Computed values

Q: What does DFT-r2SCAN give for trigonal Be1 Ca1 O2 (P3121, no. 152)?
A: The abs(CQ) for Be is 0.423 MHz, the highest NQR transition frequency for Be is 0.213 MHz, the O-site Vzz is 2.95 ×10²¹ V/m², the quadrupole asymmetry parameter for oxygen is 0.28, the abs(CQ) for O is 1.82 MHz and the highest NQR transition frequency for O is 0.539 MHz.

Task: estimate the r²SCAN+rVV10 result for Ca3Bi2F (Pnma).
Answer: DOS at the Fermi level 0.15 per eV per atom

Task: estimate the r²SCAN+rVV10 result for ReOCl4 (P21/c).
Answer: average Bader volume per Re atom 12.4 Å3, average Bader volume per O atom 17.2 Å3 and average Bader volume per Cl atom 28.1 Å3

Q: What does DFT-r2SCAN give for Cr3Pd12Ag (P4/mmm)?
A: The largest sphere-integrated spin magnetic moment is 3.45 Bohr magnetons.

Task: estimate the DFT-r2SCAN result for CsNaOs2O8 (P-3m1).
Answer: electron mass m* in the basal (ab) plane 8.9 mₑ

Q: What does DFT-r2SCAN give for tetragonal Co1 Fe2 Si1 (P4mm, no. 99)?
A: The bulk modulus is 213 GPa.

Task: estimate the r²SCAN+U result for triclinic Ca2 Co1 O6 Rh1 (P-1, no. 2).
Answer: abs(CQ) for Co 144 MHz, highest NQR transition frequency for Co 30.8 MHz, Rh-site Vzz -4.43 ×10²¹ V/m² and quadrupole asymmetry parameter for rhodium 0.20

Task: estimate the DFT-r2SCAN result for Mg2Al3Si2 (C2/m).
Answer: Al 3p PDOS at EF (states/eV/Al atom) 0.21 and Si 3p PDOS at EF (states/eV/Si atom) 0.23

Task: estimate the r²SCAN+U result for monoclinic Br2 Co1 F2 K2 (C2/m, no. 12).
Answer: magnetization 0.22 T

Task: estimate the r²SCAN+rVV10 shifted to the HSE06 gap result for monoclinic C10H20O2 (P21, no. 4).
Answer: refractive index na at 589 nm 1.58, refractive index for 589 nm light polarised parallel to the b-axis 1.59 and refractive index n for 589 nm light polarised normal to (001) 1.60

Task: estimate the DFT-r2SCAN result for BaSrMgSi2O7 (P21).
Answer: E above hull 1 meV/atom, cohesive energy 6.13 eV atom⁻¹ and mass per unit volume 3.98 g/cm³

Task: estimate the DFT-r2SCAN result for orthorhombic Fe5 Ni1 (Cmmm, no. 65).
Answer: Fe 3d PDOS per atom integrated over occupied states 6.7, Fe 3d-band center vs. EF (occupied states) -2.70 eV, Ni 3d PDOS per atom integrated over occupied states 8.7 and Ni 3d-band center vs. EF (occupied states) -3.03 eV

Q: What does DFT-r2SCAN give for orthorhombic Ba7 Ca5 (Cmmm, no. 65)?
A: The average Bader volume per Ba atom is 53.0 Å3 and the average Bader volume per Ca atom is 59.1 Å3.

Q: What does r²SCAN+rVV10 give for monoclinic Br6 Pb2 Pd1 (P21/c, no. 14)?
A: The average Bader volume per Pb atom is 24.1 Å3, the average Bader volume per Pd atom is 17.8 Å3 and the average Bader volume per Br atom is 32.6 Å3.

Task: estimate the DFT-r2SCAN result for hexagonal Ga2 La1 (P6/mmm, no. 191).
Answer: La 5d PDOS at EF (states/eV/La atom) 0.86, La 4f PDOS at EF (states/eV/La atom) 0.060, Ga 4s PDOS at EF (states/eV/Ga atom) 0.008 and Ga 4p PDOS at EF (states/eV/Ga atom) 0.20

Q: What does DFT-r2SCAN give for MgNiRh4Ga2 (P4/mmm)?
A: The net spin moment is 0.29 μ_B/atom.